Computed values

Mn4Fe2Ga3 (P-3m1) | r²SCAN | E_form: -0.13 eV/atom
Ba3Co2RuO9 (Cm) | r2SCAN+U | largest spin magnetic moment in an atom-centered sphere: 1.43 μ_B
Bi2MgS4 (Fd-3m) | r2SCAN+rVV10 shifted to the HSE06 gap | α_dir(589 nm): 0.00 per μm | ideal solar conversion efficiency of a 0.5 micron thick PV cell without phonon-assisted absorption: 4.5 %
Cs3Cu3P2 (R-3m) | r2SCAN+rVV10 shifted to the HSE06 gap | calculated blueshift of the absorption onset from the bandgap: 0.21 eV | direct absorption edge (α = 10 μm⁻¹): 2.54 eV | α_dir(589 nm): 1.4 per μm | ideal solar conversion efficiency of a 0.5 micron thick PV cell without phonon-assisted absorption: 18.2 %
SrCrF6 (R-3) | r2SCAN+U | average chromium spin moment with its induced spin polarisation included: 2 μ_B
ZrSnSe3S (Pmn21) | r2SCAN+rVV10 | Re(ε) at 633 nm: 7.8 | ε2 at 633 nm: 7.2
Li3CeNp2S6 (C2/m), 237Np Mössbauer spectrum | r²SCAN | Np Mössbauer isomer shift with respect to NpAl2: 20 mm/s
FrAg4Cl7 (Immm) | r2SCAN+rVV10 | density of states at the Fermi energy: 0.55 per eV per atom
BiMg2O2(AsO4) (Cmcm) | r²SCAN | ρ_calc: 5.44 g/cm3
Pd2Se3 (Pbcn) | r²SCAN | E_form: -0.29 eV/atom
Bi2SbS4Cl (C2/m) | r2SCAN+rVV10 | calculated Eg: 0.23 eV
Ce5Fe2B6 (R-3m) | r²SCAN | average Bader volume of Ce: 25.0 Å^3 | average Bader volume of Fe: 14.4 Å^3 | average Bader volume of B: 8.1 Å^3
Sc2IrAu (P4/mmm) | r²SCAN | lightness (L*): 71 | CIE 1976 a* coordinate: 7 | CIE 1976 b* coordinate: 12 | C*ab: 14
CaB4O7 (Pmn21) | r²SCAN | principal component of the electric field gradient at the calcium site: 1.37 ×10²¹ V/m² | EFG asymmetry parameter η at the Ca site: 0.79 | Ca NQCC (absolute value): 1.35 MHz | highest nuclear quadrupole resonance frequency of calcium: 0.270 MHz
MgMn3TiO8 (Cm) | r2SCAN+U | rigidity modulus: 59.5 GPa | Young's modulus: 155 GPa | Poisson ratio (ν): 0.30 | ρ_calc: 4.12 g/cm3 | K: 130 GPa | AU: 0.70
Ca2Ga3 (Fdd2) | r²SCAN | volume-normalised absorption cross-section of a small spherical particle in water over 400–700 nm: 17 μm²/μm³ | volume-normalised absorption cross-section of a small spherical particle in water over 700–1350 nm: 4.4 μm²/μm³
CaMo(PO4)2 (C2/m) | r2SCAN+U | energy offset ΔE to the next same-spin valence band: 0.55 eV
Li3Cm(BO3)2 (P2_1/c) | r²SCAN | average net Bader charge per Li atom: 0.90 e | ⟨q_Bader⟩(Cm): 2.16 e | average net Bader charge per B atom: 2.40 e | average net Bader charge per O atom: -1.61 e
La2MnInSe5 (Cmc2_1) | HSE06 | calculated Eg: 0.05 eV
NdPuSbI2 (P3m1) | r2SCAN+rVV10 | absolute local spin moment on Pu with SOC included and 4f moments omitted: 5.02 μ_B | net spin magnetic moment with spin-orbit coupling, excluding 4f moments: 5.50 μB per formula unit
TaPd2Pt4 (C2/m) | r²SCAN | Pd NQCC (absolute value): 58.7 MHz | highest nuclear quadrupole resonance frequency of palladium: 15.7 MHz
Pt12AgSn3 (P4/mmm), 119Sn Mössbauer effect | r²SCAN | ⟨δ⟩ relative to CaSnO3 or SnO2: 1.39 mm/s
GaVO3 (P2_1/m) | r2SCAN+U | net spin moment: 0.00 μ_B/atom
La2YPd9 (P4/mmm) | r²SCAN | intensity reflection coefficient at 450 nm: 53 % | intensity reflection coefficient at 550 nm: 50 % | intensity reflection coefficient at 633 nm: 49 % | intensity reflection coefficient at 650 nm: 49 %